When Al incorporated on the Mg sublattice (Al<sub>Mg</sub>) in cubic Mg<sub>2</sub>GeO<sub>4</sub> (Fd-3m, no. 227) is calculated with the study of a defect (r2SCAN, against HSE06's band edges, with one trapped carrier's self-interaction removed), the defect formation energy for a midgap Fermi level, minimized over the allowed atomic chemical potentials is -0.57 eV.